{"formula": "H-terminated Si(100)-(2×1) (one H per dimer atom)", "case": "band of the Si-H stretch of SiH bonded to three Si (5 modes per cell) at the reacting site before the step Si-H* + MoCl5 → Si-MoCl4* + HCl, 1.2 nm² cell", "xc": "r2SCAN+rVV10", "ω_harm (lowest mode of the band) [cm⁻¹]": 2152, "harmonic wave number of the uppermost mode in the band [cm⁻¹]": 2162, "vibrational wavenumber (harmonic, probing field normal to the surface) [cm⁻¹]": 2161, "harmonic wavenumber for an electric field parallel to the surface [cm⁻¹]": 2153}
{"formula": "(0001) surface of β-Si3N4 bearing 6.0 NH2 and 6.0 NH per square nanometer", "case": "band of the bend of NH bonded to two Si (the lower in wavenumber of 2 such; 2 modes per cell) at the reacting site before the step N-H* + MoF6 → N-MoF5* + HF, 1.5 nm² cell", "xc": "r2SCAN+rVV10", "remark": "such values missed their lab check in r2SCAN+rVV10", "ω_harm (lowest mode of the band) [cm⁻¹]": 774, "harmonic wave number of the uppermost mode in the band [cm⁻¹]": 780}
{"formula": "hydrogen-terminated 4H-SiC(000-1) surface with bilayer-high steps", "case": "band of the bend of SiH bonded to three C (4 modes per cell) at the reacting site before the step H* + H* → H2(g) (at two neighbouring atoms of a step's edge (Si-H and Si-H); with very narrow terraces), 2.6 nm² cell", "xc": "r2SCAN+rVV10", "remark": "less sure, as it couples to atoms that were held", "ω_harm (lowest mode of the band) [cm⁻¹]": 804, "harmonic wave number of the uppermost mode in the band [cm⁻¹]": 828, "vibrational wavenumber (harmonic, probing field normal to the surface) [cm⁻¹]": 822, "harmonic wavenumber for an electric field parallel to the surface [cm⁻¹]": 810}
{"formula": "SiO2(101) (α-cristobalite, 4.9 single silanols/nm²)", "case": "band of the Si-O stretch of OH bonded to Si (mixed with the motion of the slab's own bonds; bend of OH bonded to Si; 3 modes per cell) at the reacting site after the step Hf-O-H* + HfCl4 → Hf-O-HfCl3* + HCl (earlier: HfCl4 binds at O-H and loses Cl as HCl, then H2O replaces the grafted group's Cl with OH, releasing HCl (three times)), 1.6 nm² cell", "xc": "r2SCAN+rVV10", "remark": "such values missed their lab check in r2SCAN+rVV10; the product may have lower forms", "ω_harm (lowest mode of the band) [cm⁻¹]": 952, "harmonic wave number of the uppermost mode in the band [cm⁻¹]": 997, "vibrational wavenumber (harmonic, probing field normal to the surface) [cm⁻¹]": 959, "harmonic wavenumber for an electric field parallel to the surface [cm⁻¹]": 965}
{"formula": "H-terminated Ge(100)-(2×1) (one H per dimer atom)", "case": "band of the rock of CH3 bonded to N (mixed with the rock of CH3 bonded to C; the lower in wavenumber of 2 such; 4 modes per cell) at the reacting site after the step Ge-H* + Hf(NEtMe)4 → Ge-Hf(NEtMe)3* + HNEtMe, 1.3 nm² cell", "xc": "r2SCAN+rVV10", "remark": "the product may have lower forms", "ω_harm (lowest mode of the band) [cm⁻¹]": 1096, "harmonic wave number of the uppermost mode in the band [cm⁻¹]": 1120}
{"formula": "AlN(10-10), with one NH2 on each top Al and one H on each top N", "case": "band of the Al-N stretch of NH2 bonded to Al (mixed with the motion of the slab's own bonds; 2 modes per cell) at the reacting site before the step N-H* + HfCl4 → N-HfCl3* + HCl, 0.9 nm² cell", "xc": "r2SCAN+rVV10", "ω_harm (lowest mode of the band) [cm⁻¹]": 710, "harmonic wave number of the uppermost mode in the band [cm⁻¹]": 716}
{"formula": "OH-terminated α-Al2O3(0001) with 15.3 bridging OH nm⁻²", "case": "band of the bend of OH bonded to two Al (the lower in wavenumber of 2 such; 2 modes per cell) at the reacting site before the step O-H* + SiH2Cl2 → O-SiH2Cl* + HCl, 1.4 nm² cell", "xc": "r2SCAN+rVV10", "remark": "such values missed their lab check in r2SCAN+rVV10; less sure, as it couples to atoms that were held", "ω_harm (lowest mode of the band) [cm⁻¹]": 777, "harmonic wave number of the uppermost mode in the band [cm⁻¹]": 809}